{"compound": "BaDy2O4", "space_group": "Pnma", "method": "r2SCAN+rVV10", "remark": "4f moments left out", "magnetization M [μB/atom]": 0.00}
{"compound": "AuInTe2", "space_group": "Ibam", "method": "r2SCAN+rVV10", "magnetization M [μB/atom]": 0.00}